DFT results

| Formula | Symmetry | System | Theory | Result | experiment |
|---|---|---|---|---|---|
| Rb2LiAlCl6 | Fm-3m | - | mTASK | theoretical minimum direct band gap 7.262 eV | - |
| NaCuC2 | P4/mmm | +2% biaxial strain in the (110) plane, other dimensions held | vdW-DF-cx | theoretical minimum direct band gap 1.163 eV | - |
| tetragonal SrZnGeS4 | I-4 | - | HSE06 hybrid DFT | theoretical minimum direct band gap 3.384 eV; direction-averaged hole mass m_h (harmonic mean) 1.277 m₀ | SrZnGeS4 (orthorhombic, Fdd2): band gap 3.63 eV |
| AgAlSiS4 | I-4 | +1% biaxial strain in the (001) plane | DFT-LDA | theoretical minimum direct band gap 2.958 eV | - |
| cubic SrGaH5 | F-43m | lattice fixed to that of BaGaH5 | HSE06 hybrid DFT | theoretical minimum direct band gap 3.858 eV | - |
| monoclinic CdZn2HgSeTe3 | Cm | under biaxial strain of -1% in the (001) plane | HSE06 hybrid DFT | theoretical minimum direct band gap 1.125 eV; strain energy 1.038 meV per atom; mean biaxial stress (tension positive) -0.551 GPa | - |
| trigonal AlSiCN | P3m1 | - | DD-r2SCANH | theoretical minimum direct band gap 5.950 eV | - |
| rhombohedral MgLu2TiO6 | R-3 | - | DD-RSH-CAM+SOC | theoretical minimum direct band gap 6.668 eV | - |
| triclinic Ca4Zn3HgAs4 | P1 | - | PBE0 | theoretical minimum direct band gap 2.021 eV | - |
| trigonal NaCaLaF6 | P3 | under biaxial strain of -2% in the (0001) plane | HSE06 hybrid DFT | theoretical minimum direct band gap 9.828 eV | - |
| orthorhombic Al3As2Sb | Imm2 | under biaxial strain of +3% in the (010) plane | r2SCAN meta-GGA | theoretical minimum direct band gap 1.477 eV | - |
| Ge2STe | Cm | -0.5% biaxial strain in the (001) plane | HSE06 hybrid DFT | theoretical minimum direct band gap 1.069 eV; strain energy 0.211 meV per atom; mean biaxial stress (tension positive) -0.266 GPa | - |